Simulation summary

We ran r²SCAN-D4//ωB97X-D3(BJ) on F atom loss from gaseous SnF$_4$(C$_2$H$_4$) to form SnF$_3$(C$_2$H$_4$) (remark: not checked against measurements) and found that its BDE at 0 K is 4.42 eV.

When the reaction MoO2Cl* → MoO2* + Cl* (further dissociation; following MoO2Cl2 → MoO2Cl* + Cl*; the grafted Mo is bonded to three Ir of the surface) on clean Ir(111) (slab model with a 1.02 nm² lateral cell) is calculated with r²SCAN+rVV10, the R(Mo-Cl) in the transition-state geometry, bond broken is 3.38 angstrom and the lower bound on the TS imaginary frequency is 48 cm⁻¹.

We ran r2SCAN on t-Hf$_{0.5}$Zr$_{0.5}$O$_2$ (space group P42/nmc) co-doped with 6.25% Y and 3.12% Ge on cation sites plus 1.56% compensating V_O per O site (fully relaxed Zr$_{15}$Hf$_{14}$Y$_2$GeO$_{63}$ supercell, one special quasi-random structure) (remark: not checked against measurements) and found that its calculated band gap (counting any defect levels) is 4.7 eV.

We ran ωB97M-V//ωB97X-D3(BJ) on S(OH)⁺ formation via neutral loss of OH from S(OH)$_2$⁺ in the gas phase (remark: not checked against measurements) and found that its ΔE of dissociation at 0 K is 3.81 eV.

When a Si dangling bond (backed by three N) with added S near the interface of SiO2 on Si3N4 (2.0 Å into the a-Si$_3$N$_4$ from interface 1) is calculated with HSE06 (remark: one site in one model; a lower structure may be missing; this method missed its lab check), the (0/-1) charge transition level above the VBM of amorphous Si$_3$N$_4$ is 1.49 eV.

When the removal of one surface atom as SiH(g) on H adsorbed on clean Si(100)-p(2×2) with tilted dimers, 5.1 atoms/nm² (periodic surface cell, 1.18 nm² in area) is calculated with rev-vdW-DF2//r²SCAN+rVV10 (remark: not checked against measurements; an upper bound), the E$_{removal}$ (easiest site found, any ligands from the surface) is 6.31 eV.

We ran r²SCAN with semicore states on an O atom (bonded to 2 In, 1 Ga and 1 Zn at 1.84 to 2.43 Å) in amorphous phase of In-Ga-Zn-O with 4:2:3 cation stoichiometry (quenched, defect-free, sample ID 6) (remark: such values missed their lab check; a learned potential made the glass) and found that its ¹⁷O quadrupole coupling C_Q (eQV_zz/h) is 3.16 MHz.

When the reaction Si-H + H2 → Si-H + H2 of one molecule with one Si-H bond in hydrogenated amorphous silicon carbide (SiC:H) with 42% H (modelled as Si40C44H60) (at one 1.48 Å bond picked as typical, with the attacked Si bonded to H at 1.48, C at 1.84, C at 1.88 and C at 1.95 Å, and the leaving H to 1 Si) is calculated with rev-vdW-DF2 on r²SCAN+rVV10 geometries (remark: not checked against measurements; the glass is a bond-switching model), the energy of the molecular precursor state relative to the gas-phase molecule plus the empty glass is 0.11 eV.

When gaseous AsH2(OEt) (name: ethoxyarsine) is calculated with ωB97M-V without VV10//ωB97X-D3(BJ), the total dipole moment is 1.27 D.

When the carbon-depositing step CCN* → CN* + C* on aluminum-terminated Al$_3$Ti(110) is calculated with RPBE//rev-vdW-DF2 (remark: a much lower path may exist), the forward activation barrier from the adsorbed reactant is 2.10 eV.

We ran ωB97M-V//ωB97X-D3(BJ) (ωB97X-V for some structures) on the gas-phase reaction MoOF4 + Si(OH)(CH3)(OSiH3)2 → MoO(OSi(CH3)(OSiH3)2)F3 + HF (second reactant: a molecular model of a silanol beside a methyl; surface modeled: a low-k organosilicate) (remark: not checked against measurements) and found that its activation enthalpy ΔH‡ at 298 K for the singlet pathway from isolated reactants is -0.4 kJ/mol.

When RhO2 (space group P42/mnm) is calculated with rev-vdW-DF2 (remark: open d shells are described poorly without a U), the maximum phonon frequency without non-analytical term correction (NAC) is 718 cm⁻¹, the zero-point energy is 0.078 eV atom⁻¹ and the S$_{vib}$ at 298 K per mole of formula units is 45.8 J/(mol K).

When Er-doped antipolar orthorhombic Pbca ZrO$_2$ with 18.8% Er on the cation sites and 4.69% charge-compensating O vacancies on the O sites (fully relaxed Zr$_{26}$Er$_6$O$_{61}$ supercell, one special quasi-random structure) is calculated with r²SCAN+rVV10 (remark: the antipolar phase is strongly distorted; a more distorted form of the stress-free antipolar phase is lower), the V per cation is 34.49 Å³.

We ran transition-state theory with Eckart tunneling on ωB97M-V//ωB97X-D3(BJ) on the reaction of ZnCl$_2$ with HCOOH to form Zn(HCOO)Cl and HCl in the gas phase (remark: this method missed its lab check on rates) and found that its base-10 logarithm of the limiting high-pressure rate constant k$_∞$ in cm³ molecule⁻¹ s⁻¹ at 100 °C is -14.9, its base-10 logarithm of the limiting high-pressure rate constant k$_∞$ in cm³ molecule⁻¹ s⁻¹ at 200 °C is -14.5, its base-10 logarithm of the limiting high-pressure rate constant k$_∞$ in cm³ molecule⁻¹ s⁻¹ at 300 °C is -14.2 and its base-10 logarithm of the limiting high-pressure rate constant k$_∞$ in cm³ molecule⁻¹ s⁻¹ at 400 °C is -14.0.

When an In atom (bonded to 5 O; 3.59 Å from the defect) at interstitial H (charge -1; as a hydroxyl; nearest metals Zn at 2.4 Å, Zn at 2.5 Å, Zn at 2.7 Å, In at 3.2 Å and Ga at 3.3 Å) in underdense amorphous InGaZnO$_4$ of density 5.53 g/cm³ is calculated with r2SCAN (remark: not checked against measurements; a learned potential made the glass; it may ionize in a larger cell; metals trap two of the electrons, and in HSE06 such forms are almost never as stable as charge +1; includes a lasting rearrangement of the glass; without the cell's charged background, about 0.2 eV higher per unit of positive charge; with the core hole its sign may differ), the initial-state chemical shift of the In 1s binding energy from its mean in the defect-free film is 0.18 eV and the initial-state In 1s core-level shift (CLS) from the same atom's binding energy in the pristine structure is -0.03 eV.

When an O atom (neighbours Ga at 2.00 Å (which has 5 O), In at 2.08 Å (6 O), Ga at 2.14 Å (6 O), In at 2.19 Å (6 O)) in amorphous In-Ga-O with In:Ga = 2:1 (quenched, defect-free, sample ID 2) is calculated with HSE06 ΔSCF on r²SCAN geometries (remark: not checked against measurements; a learned potential made the glass), the oxygen 1s core-level binding energy minus its mean value in the film without defects is 0.31 eV.

We ran PBEsol + Landauer transport on O at the asymmetric 52.2° grain boundary (3 -4 0)/(2 -11 10) (Σ75) in bcc Mo (lowest arrangement found, 1.34 solute atoms per nm²) (remark: the same calculation in r2SCAN missed its lab check on pure metals' clean boundaries) and found that its added area-specific resistance vs. the undoped boundary is 0.050 fΩ m², its area-normalized resistance is 0.957 fΩ m², its mean electron reflectance with the (3 $\bar{4}$ 0) grain as the incident side is 54.1 %, its mean electron reflectance with the (2 $\bar{1}$1 10) grain as the incident side is 53.4 % and its Landauer–Büttiker conductance per unit area is 0.5621 ×10¹⁵ S/m².

When HfO$_2$ in the monoclinic P21/c phase with cation-site fractions of 6.25% Al and 3.12% Ce and a compensating O-site vacancy fraction of 1.56% (fully relaxed Hf$_{29}$Al$_2$CeO$_{63}$ supercell, one special quasi-random structure) is calculated with HSE06, the average low-frequency dielectric constant at constant strain is 17.8, the smallest eigenvalue of the static ε$_r$ tensor at zero strain change is 15.5, the intermediate principal value of the clamped static dielectric tensor is 18.9 and the largest principal static relative permittivity ε^S is 19.2.

When o-ZrO$_2$ (Pca2₁, polar) ((001)-oriented film under -2% epitaxial (biaxial) strain, coherent polarization switching through the tetragonal phase) is calculated with r2SCAN (remark: the same calculation in r2SCAN+rVV10 missed its lab check; real films switch at far lower fields), the intrinsic coercive field from the maximum slope of the switching path, forward is 11.7 MV/cm and the theoretical intrinsic coercivity from the steepest slope of the polarization-reversal path, backward is 11.7 MV/cm.

When the Mo monomer on a monolayer of Rh strained pseudomorphically to Ru(0001) is calculated with r²SCAN+rVV10 (remark: not checked against measurements; the added element's arrangement is assumed), the adatom migration barrier for hopping in the most favourable direction is 0.536 eV.

We ran PBEsol on w-AlN:Sc with Sc at 8.33% of cation sites ((0001) film with ε$_{xx}$ = ε$_{yy}$ = +1% in the film plane, one Al$_{44}$Sc$_4$N$_{48}$ SQS supercell, all dipoles reversed together via the layered hexagonal structure) and found that its P$_s$ = ΔP/2 along the c axis is 122.8 μC/cm2.

When an extra indium atom in fluorosilicate glass (SiOF) with F content of 7% (most stable site in each amorphous cell, cell-averaged) is calculated with PBEsol on r²SCAN geometries (remark: not checked against measurements; the glass is a bond-switching model), the (+/0) level relative to the valence band maximum is 4.92 eV.

We ran r2SCAN on oxygen vacancy in amorphous mixed In–Zn oxide, metal ratio In:Zn = 1:5 (mean over sites, Fermi level at the conduction band minimum, against ½O$_2$) (remark: a learned potential made the glass; not checked against measurements; some of its traps are shallow in r2SCAN, and may ionise in a larger cell) and found that its energy required to form the defect in charge state 0 is 3.71 eV.

When the Σ5 (210)[001] symmetric tilt grain boundary in rutile SnO2 is calculated with PBEsol (remark: from thin grains and few k-points, so it can be tenths of an eV off; the two grains' band edges are offset, which narrows the gap; may depend on the cell's size), the highest occupied level relative to the bulk VBM is -0.03 eV and the lowest unoccupied level minus the bulk CBM is -0.04 eV.

When LaSn (space group Cmcm) (axes c < a < b) is calculated with RPBE + Boltzmann transport with electron-phonon scattering (remark: the same calculation in r2SCAN missed its lab check on Hall coefficients for a constant mean free path; so anisotropic that a polycrystal's value can lie far from the mean), the weak-field ordinary Hall coefficient at 295 K with the magnetic field along the a axis is 1.56 ×10⁻¹⁰ m³/C, the weak-field ordinary Hall coefficient at 295 K with the magnetic field along the b axis is 7.00 ×10⁻¹⁰ m³/C, the low-field ordinary Hall coefficient R$_H$ at 295 K for B ∥ c is 6.75 ×10⁻¹⁰ m³/C, the ordinary Hall coefficient R$_0$ in the weak-field limit at 295 K, averaged over directions (negative for electron-like carriers) is 5.10 ×10⁻¹⁰ m³/C and the phonon-limited Hall mobility at 295 K from direction-averaged transport coefficients is 8.3 cm²/(V s).

When the surface reaction SiClCH3(a) → SiCH3(a) + Cl(a) on the Si termination of TiSi(210) (unit cell axes b < c < a) is calculated with optB88-vdW//rev-vdW-DF2 (remark: not checked against measurements), the reaction energy relative to isolated adsorbed species, without coadsorbate interactions is 0.15 eV.

When SiI(a) → I(a) + Si(a) on the TaSi$_2$(10$\bar{1}$2) surface terminated by Si is calculated with rev-vdW-DF2 (remark: this method missed its lab check; the saddle is mainly another motion than the bond's breaking), the forward activation barrier from the adsorbed reactant is 0.45 eV.

When Er replacing Ge in zinc blende Ge0.5Si0.5 (μi = μi(pure element) for every species) is calculated with HSE06 (remark: the guest's 4f shell is frozen; not checked against measurements), the formation energy for E$_F$ in the middle of the band gap is 2.22 eV, the most stable charge state with the Fermi level at midgap is -1 e and the defect formation energy of the -1 charge state for E$_F$ at the valence band edge is 2.77 eV.

When the gas-phase dissociation c-Si5H10⁺ → H9Si5 (SMILES [SiH]1[SiH2][SiH2][SiH2][SiH2]1) + H⁺ (parent molecule: cyclopentasilane) is calculated with ωB97M-V//ωB97X-D3(BJ) (remark: not checked against measurements), the ΔE of dissociation at 0 K is 8.37 eV.

We ran ωB97X-D3(BJ) on gaseous MoCl4(OMe) (name: tetrachloro(methoxo)molybdenum) and found that its maximum Hirshfeld atomic spin population for Cl is 0.07 and its Hirshfeld spin population on the methoxy ligand is -0.02.

We ran r2SCAN on polar o-HfO$_2$ with 50% of the cations replaced by Zr (fully relaxed Hf$_{16}$Zr$_{16}$O$_{64}$ supercell, one special quasi-random structure) (remark: not checked against measurements) and found that its direction-averaged optical permittivity is 4.88.

We ran ωB97X-D3(BJ) on the transition state of the gas-phase oxidative addition CoCp(CO) + CH3CH2I → Co(C2H5)CpI(CO) (on the triplet potential energy surface) and found that its breaking C–I bond length is 2.49 angstrom, its MBO(C–I) for the breaking bond is 0.51, its d(Co–C) of the forming bond is 2.02 angstrom, its Mayer bond order of the incipient Co···C bond is 0.63, its d(Co–I) of the forming bond is 2.61 angstrom and its Mayer bond order of the incipient Co···I bond is 0.67.